First-principles data

* YAu2Ga2 (100) in P4/nmm, 6.4 Å film: PET-MAD-S 1.6 (machine-learned potential) γ_surf 1.19 J/m2
* CaCoNiGe2 in I-4m2, neutral vacancy on the Ge sublattice (V_Ge), 25-atom cell, from the pure elements: HSE (remark: doubtful: it includes the strain energy of another functional's geometry) E_f 1.84 eV
* Si3Ge2Sn in Cm, (010) surface, 6.0 Å film, hydrogen-capped: DFT-LDA electron affinity χ 3.31 eV
* CaMgMo2O8 in P422: GGA-PBEsol (remark: doubtful: the cell and its end members may not have kept one structure) energy relative to the composition-weighted average of CaMoO4 and MgMoO4 in their P4/nbm forms 16.95 meV per atom